Calculated properties

amorphous HfO2 between TaN(001) electrodes with 4.8 more O per nm², Ta atom (bonded to 6 N at 1.85 to 2.66 Å; bonded to the added N; 0.3 Å outside the electrode's outer plane) at N on O's site (2.1 Å into the amorphous HfO2 from the electrode's outer plane) in a stack by DFT-r2SCAN (remark: one small model of the interface; the stack has a lower, rebuilt form; includes a wider rearrangement of the stack) => net atomic charge of Ta from Bader analysis of the ground state 2.31 e